Calculated properties

Formula	Symmetry	Theory	Result
Ba5AuIn4	P4/mmm	r2SCAN	field gradient Vzz (Au) -8.77 ×10²¹ V/m²; field gradient's asymmetry (Au) 0.00; quadrupole coupling size (Au) 116 MHz; highest NQR line (Au) 58.0 MHz
Ca5Sn2Bi	I4/mcm	r2SCAN	energy above hull 0.0 meV/atom; cohesive energy 3.26 eV/atom; formation energy with spin-orbit coupling -0.849 eV/atom
LaCeH2S2	P-6m2	r²SCAN shifted to the HSE06 gap	refractive index at long wavelengths 2.38; electronic permittivity 5.68; refractive index at 589 nm 2.49; birefringence at long wavelengths 0.075; birefringence at 589 nm 0.101; onset of direct absorption at 1 per μm 2.69 eV
BaRuV2O8	C2/m	r²SCAN shifted to the HSE06 gap	refractive index at 589 nm (at 22° from b) 1.83; refractive index at 589 nm (at 32° from c) 2.23; refractive index at 589 nm (at 41° from a) 2.33